Simulation summary

1. Ta substituting for Al at the Σ3 (112)[1-10] symmetric tilt grain boundary in CsCl-type RhAl, substituting on the most compressed Al site, one solute atom per 0.87 nm²: r2SCAN meta-GGA (remark: not checked against measurements) energy of the segregated solute minus that of the solute on a substitutional site in bulk RhAl -0.51 eV
2. manganese substituted for aluminum at the coincidence interface of RhAl(110) and oxygen-terminated alpha-quartz SiO2(0001), substituting for Al 3.3 Å from the interface plane, one solute atom per 1.25 nm², matched at 10:6 surface cells, rotated by 0°, SiO2 strained by 0.9% and -1.1%: r2SCAN meta-GGA (remark: not checked against measurements; an idealized interface, with no sites tried inside the SiO2; the partner has distorted) energy of the segregated solute minus that of the solute on a substitutional site in bulk RhAl 0.49 eV